Computed values

| formula | symmetry | case | method | remark | result |
|---|---|---|---|---|---|
| 4H-silicon carbide | P6_3mc, No. 186 | Te_{Si}–V_{Si}, in the most stable geometry along its diffusion pathway | DFT-HSE06 | a rival form or path lies close; not checked against measurements | trace of the relaxation volume tensor for q = +1, EF at the VBM -1.1 Å³; charge-state +1 relaxation volume, Fermi level pinned to the conduction band edge -0.7 Å³ |
| baddeleyite-type hafnium oxide | - | W_{Hf}, lowest-energy structure taken separately for each charge | DFT-r2SCAN | not checked against measurements | relaxation volume in charge state 0 -2.4 Å³ |